Within DFT (r2SCAN), Mg3BeS4 in P-43m, #215 is found to have a shear modulus G of 27 GPa and a Young's modulus E of 73 GPa.

The (100) face of LaRhPdSn2 in P21/m, #11 was studied in DFT (r2SCAN), where its γ_surf equals 1.1 J/m².

Within DFT (r2SCAN), Ag2SiP2 in I-42d, #122 is found to have a bulk modulus B of 94 GPa.

Ac2BiO2 in Cmce, #64 (temperature: 300, bands: hse06) was studied in derived from Boltzmann transport at a constant relaxation time (r²SCAN's bands fitted to HSE06's, with spin-orbit coupling), and from Boltzmann transport with scattering in proportion to the density of states (r²SCAN's bands fitted to HSE06's, with spin-orbit coupling), where its thermopower of the undoped material at 300 K on which the two transport models agree equals 250 uV/K.